TiV3C2Ge2 (P3m1) was studied in HISS, where its average DOS within approximately ±0.4 eV of the Fermi level equals 0.363 states/eV per atom.
Within PBEsol, PdIn2 (Fddd) is found to have an atomic volume of 20.0 Å3/atom.
EuCa2SnPb3 (C2/c) was studied in r²SCAN, where its atomic volume equals 32.6 Å3/atom.
The (11-20) surface plane of LaZnAsN (P63mc) (4.0 Å film) was studied in r²SCAN, where its calculated VBM–CBM gap equals 0.00 eV.